DFT results

formula & symmetry & case & theory & remark & result \\
\hline
trigonal Ba2SrAl2SnO9 & P-3m1, trigonal & - & DFT-r2SCAN & - & density of states within about 0.4 eV of the Fermi level 0.704 states/eV per atom; energy of mixing from Sr3Al2SnO9 and Ba3Al2SnO9 in the P-3m1 structure 2.227 meV/atom \\
orthorhombic Cu3SbS4 & Pmn2_1, orthorhombic & Ti_{Sb}, on 1 of 4 sublattice sites & DFT-HSE06 & doubtful: it includes the strain energy of another functional's geometry & substitution energy -2.95 eV \\